[DFT (PBE)] vanadium tantalum carbide (VTaC2) (space group #123), (110) face, 6.5-Å-thick slab: density of electronic states g(E) within roughly 0.2 eV on either side of the Fermi level = 0.675 states/eV per atom
[r2SCAN+rVV10+SOC] AuCuSn2 (space group P-3m1): density of electronic states g(E) within roughly 0.2 eV on either side of the Fermi level = 0.299 states/eV per atom, Fermi-surface average of v_F = 11.56 10⁵ m/s
[DFT (PBE)] L12 ScIr3 (space group Pm-3m), (111) surface, 6.7 Å film: density of electronic states g(E) within roughly 0.2 eV on either side of the Fermi level = 0.965 states/eV per atom
[DFT (PBEsol)] bcc elemental iron (space group #229): density of electronic states g(E) within roughly 0.2 eV on either side of the Fermi level = 0.963 states/eV per atom, Fermi-surface average of v_F = 3.990 10⁵ m/s, spin polarisation of the electronic states near the Fermi level = 46.97 %, maximum local spin moment = 2.223 μB; vs experiment: ordered moment 2.2 μB (bcc, for Fe, 0 K, neutron diffraction)
[DFT (PBE)] TiGeSi (space group #14), (010) face, 7.3-Å-thick slab: density of electronic states g(E) within roughly 0.2 eV on either side of the Fermi level = 0.777 states/eV per atom
[PBE+D3(BJ)] scandium palladium iodide (ScPd5I2) (space group #139): density of electronic states g(E) within roughly 0.2 eV on either side of the Fermi level = 0.438 states/eV per atom
[DFT (PBEsol)] ruthenium nickel silicide (RuNiSi2) (space group #123), (110) face, 6.2-Å-thick slab: density of electronic states g(E) within roughly 0.2 eV on either side of the Fermi level = 0.521 states/eV per atom
[DFT (PBE)] ReTe2 (space group Pa-3), (110) surface, 4.6 Å film: density of electronic states g(E) within roughly 0.2 eV on either side of the Fermi level = 0.818 states/eV per atom
[DFT (LDA)] HfSeTe (space group #156), 2D sheet, 3L: density of electronic states g(E) within roughly 0.2 eV on either side of the Fermi level = 0.227 states/eV per atom
[DFT (r2SCAN)] TaWMo (space group Amm2): density of electronic states g(E) within roughly 0.2 eV on either side of the Fermi level = 0.443 states/eV per atom
[WC] FeCo2Pt3 intermetallic (space group #12), (010) face, 3.8-Å-thick slab: density of electronic states g(E) within roughly 0.2 eV on either side of the Fermi level = 1.234 states/eV per atom, spin polarisation of the electronic states near the Fermi level = -71.76 %, maximum local spin moment = 3.291 μB
[DFT (r2SCAN)] TaW2, (10-10) film, about 8 Å thick ({211} on the underlying cubic axes), with Re for the outermost W: density of electronic states g(E) within roughly 0.2 eV on either side of the Fermi level = 0.809 states/eV per atom
[DFT (LDA)] ullmannite (nickel antimonide sulfide), (001) face, 11.7-Å-thick slab: density of electronic states g(E) within roughly 0.2 eV on either side of the Fermi level = 0.470 states/eV per atom
[revPBE] tantalum niobium carbide (Ta2NbC3) (space group #164), (10-10) face, 8.2-Å-thick slab: density of electronic states g(E) within roughly 0.2 eV on either side of the Fermi level = 0.338 states/eV per atom
[PBE+D3(BJ)] tetragonal lanthanum carbide, (001) face, 19.6-Å-thick slab: density of electronic states g(E) within roughly 0.2 eV on either side of the Fermi level = 0.329 states/eV per atom
[DFT (LDA)] titanium palladium silicide (TiPdSi2) (space group #11), (010) face, 7.1-Å-thick slab: density of electronic states g(E) within roughly 0.2 eV on either side of the Fermi level = 0.642 states/eV per atom